Formula, Case, Functional, Remark, Result
PdGe(001)/Ge(111) interface with Se substituted for Ge, at a coverage of 1.2 × 10¹⁴ atoms cm⁻², DFT-r2SCAN, an idealized interface; this method failed its lab check, "energy of the substitutional solute deep inside the Ge region, relative to the primary interface site 2.40 eV; substitutional dopant energy in the sixth germanium atomic layer from the interface, referenced to the primary interface site 2.28 eV; solute energy relative to the main interface site (Ge site, third atomic layer on the Ge side) 1.53 eV; energy with respect to the main interfacial site when replacing Ge in the first atomic layer of germanium 1.15 eV; energy of the Ge-site substitutional defect in the first atomic layer on the PdGe side, relative to the primary interface site 0.00 eV; ΔE vs. main interface site (Ge site, PdGe atomic layer 4) 1.00 eV"
C49-TiSi2(010)/Si(001) interface with Te substituted for Si, at a coverage of 1.69 × 10¹⁴ atoms cm⁻², DFT-r2SCAN, the contact is strongly strained; a lone dopant may differ; an idealized interface; this method failed its lab check, "energy of the substitutional solute deep inside the Si region, relative to the primary interface site 2.59 eV; substitutional dopant energy in the sixth silicon atomic layer from the interface, referenced to the primary interface site 2.62 eV; solute energy relative to the main interface site (Si site, third atomic layer on the Si side) 1.76 eV; energy with respect to the main interfacial site when replacing Si in the first atomic layer of silicon 0.94 eV; relative energy of the impurity substituting for Si in the first C49-TiSi2 atomic layer, referenced to the main interface site 0.00 eV; substitutional impurity energy on the Si site in bulk C49-TiSi2, relative to the main interface site 3.40 eV"
Sb_Si substitutional impurity at the NiSi2(110)∥Si(110) interface, at a coverage of 1.59 × 10¹⁴ atoms cm⁻², DFT-r2SCAN, a nearly equal site gives another shift; an idealized interface; this method failed its lab check, "ΔE (substituting for Si in bulk NiSi2, relative to the main interface site) 1.29 eV"
"Mo in place of Co at the interface of CoSi2(001) on Si(001), with half a plane of Co", 1.69×10¹⁴ per cm², DFT-r2SCAN, another sort of site lies lower; the contact is strongly strained; a lone dopant may differ; an idealized interface; this method failed its lab check, "energy of the interstitial configuration in the interior of silicon, measured from the primary interface site 1.88 eV; energy of the Co-site substitutional defect in the first atomic layer on the CoSi2 side, relative to the primary interface site 0.00 eV; relative energy ΔE at the substitutional Co site in the third atomic layer of CoSi2 (main interface site taken as zero) 0.19 eV; energy of an interstitial at the interface relative to the main interface site -1.27 eV; ΔE (substituting for Co in bulk CoSi2, relative to the main interface site) 0.70 eV; interstitial site energy in the bulk-like region of CoSi2, referenced to the main interfacial site -0.32 eV"
B_Ge at the GeO2/Ge(111) heterointerface, at a coverage of 1.79 × 10¹⁴ atoms cm⁻², DFT-HSE06, energies inside the insulator are largely the cost of charging the slab; an idealized interface; this method failed its lab check, "energy of the substitutional solute deep inside the Ge region, relative to the primary interface site 1.81 eV; substitutional site energy on the Ge site at the interface, relative to the main interface site 0.00 eV"
ErAs(001)/GaAs(001) interface with As termination and O substituted for As, at a coverage of 1.56 × 10¹⁴ atoms cm⁻², DFT-r2SCAN, a lone dopant may differ; an idealized interface; this method failed its lab check on Si and Ge, "ΔE (substituting for As in bulk GaAs, relative to the main interface site) 3.03 eV; energy for As-site substitution in the seventh GaAs atomic plane with respect to the main interfacial site 2.79 eV; relative energy ΔE at the substitutional As site in the third atomic layer of GaAs (main interface site taken as zero) 1.67 eV; energy of the As-site substitutional defect in the first atomic layer on the GaAs side, relative to the primary interface site 2.20 eV; energy of the As-site substitutional defect in the first atomic layer on the ErAs side, relative to the primary interface site 0.00 eV; ΔE (substituting for As in bulk ErAs, relative to the main interface site) 1.19 eV"
Al0.25Ga0.75As/GaAs(001) heterojunction with an interfacial H interstitial, at a coverage of 1.56 × 10¹⁴ atoms cm⁻², DFT-HSE06, -, "interstitial site energy in the bulk-like region of GaAs, referenced to the main interfacial site 0.05 eV; energy of an interstitial at the interface relative to the main interface site 0.00 eV; interstitial site energy in the bulk-like region of Al0.25Ga0.75As, referenced to the main interfacial site 0.00 eV"
As_Si substitutional impurity at the TiN(001)∥Si(001) interface, at a coverage of 1.35 × 10¹⁴ atoms cm⁻², DFT-r2SCAN, an idealized interface; this method failed its lab check, "energy of the substitutional solute deep inside the Si region, relative to the primary interface site 1.41 eV; E(Si site, 7th Si atomic layer) − E(main interface site) 1.28 eV; solute energy relative to the main interface site (Si site, third atomic layer on the Si side) 0.87 eV; energy with respect to the main interfacial site when replacing Si in the first atomic layer of silicon 0.00 eV"
W_Ti substitutional defect at the interface between TiN(001) and In0.5Ga0.5As(001), at a coverage of 1.44 × 10¹⁴ atoms cm⁻², DFT-r2SCAN, the contact is strongly strained; an idealized interface; this method failed its lab check on Si and Ge, "energy of the Ti-site substitutional defect in the first atomic layer on the TiN side, relative to the primary interface site 0.00 eV; energy for Ti-site substitution in the second TiN atomic layer with respect to the main interfacial site 0.34 eV; ΔE (substituting for Ti in bulk TiN, relative to the main interface site) 0.48 eV"
Hf in place of Si at the interface of SiO2 on 4H-SiC(0001), 1.74×10¹⁴ per cm², DFT-r2SCAN, a nearly equal site gives another shift; energies inside the oxide are probably several eV too high; an idealized interface; this method failed its lab check, "relative energy of the dopant on a bulk-like Si site in 4H-SiC, referenced to the main interface site 3.20 eV; relative energy of the substitutional impurity on the Si site in the 5th atomic layer of 4H-SiC (main interface site = 0) 3.16 eV; ΔE for Si-site substitution in atomic layer 3 of 4H-SiC, relative to the main interface site 2.93 eV; energy of the impurity substituting for Si in the first atomic layer of 4H-SiC, relative to the main interface site 1.24 eV; substitutional site energy on the Si site at the interface, relative to the main interface site 0.00 eV; ΔE (substituting for Si in bulk SiO2, relative to the main interface site) 0.89 eV"
"Ge in place of Si at the interface of SiO2 on Si(110), abrupt model", 1.59×10¹⁴ per cm², DFT-HSE06, energies inside the oxide are probably several eV too high; an idealized interface; this method failed its lab check, "energy of the substitutional solute deep inside the Si region, relative to the primary interface site 0.05 eV; energy for Si-site substitution in the second atomic layer of Si with respect to the main interfacial site 0.00 eV; ΔE (substituting for Si in bulk SiO2, relative to the main interface site) 3.74 eV"
"In_Si substitutional impurity at the NiSi2(111)∥Si(111) interface, type-A orientation", at a coverage of 1.95 × 10¹⁴ atoms cm⁻², DFT-r2SCAN, an idealized interface; this method failed its lab check, "ΔE (substituting for Si in bulk NiSi2, relative to the main interface site) 0.07 eV"
Pt in place of Ti at the interface of TiN(001) on InP(001), 1.43×10¹⁴ per cm², DFT-HSE06, the contact is strongly strained; an idealized interface; the same calculation in r2SCAN failed its lab check on Si and Ge, "substitutional site energy on the Ti site at the interface, relative to the main interface site 0.00 eV; ΔE (substituting for Ti in bulk TiN, relative to the main interface site) 4.49 eV"
Pd impurity at the Mo site of the MoSi2(110)/Si(001) heterointerface, at a coverage of 1.12 × 10¹⁴ atoms cm⁻², DFT-r2SCAN, another sort of site lies lower; a nearly equal site gives another shift; an idealized interface; this method failed its lab check, "energy of the interstitial configuration in the interior of silicon, measured from the primary interface site 1.15 eV; energy of the Si-site substitutional defect in the first atomic layer on the MoSi2 side, relative to the primary interface site -0.68 eV; energy of an interstitial at the interface relative to the main interface site -0.80 eV; energy for Mo-site substitution in the second MoSi2 atomic layer with respect to the main interfacial site 0.00 eV; ΔE (substituting for Mo in bulk MoSi2, relative to the main interface site) 1.40 eV"
N substituting for C at the TiC(111)/4H-SiC(000-1) interface, at a coverage of 3.05 × 10¹⁴ atoms cm⁻², DFT-HSE06, a lone dopant may differ; an idealized interface; the same calculation in r2SCAN failed its lab check on Si and Ge, "relative energy of the dopant on a bulk-like C site in 4H-SiC, referenced to the main interface site 1.83 eV; ΔE for C-site substitution in atomic layer 3 of 4H-SiC, relative to the main interface site 1.59 eV; energy for C-site substitution in the second TiC atomic layer with respect to the main interfacial site 0.00 eV; ΔE (substituting for C in bulk TiC, relative to the main interface site) -0.70 eV"
interfacial Ni interstitial in the graded model of SiO2 on Si(001), at a coverage of 1.69 × 10¹⁴ atoms cm⁻², DFT-r2SCAN, energies inside the insulator are largely the cost of charging the slab; an idealized interface; this method failed its lab check, "energy of the interstitial configuration in the interior of silicon, measured from the primary interface site 0.18 eV; energy of an interstitial at the interface relative to the main interface site 0.00 eV; interstitial site energy in the bulk-like region of SiO2, referenced to the main interfacial site 3.42 eV; ΔE (substituting for O in bulk SiO2, relative to the main interface site) 2.19 eV"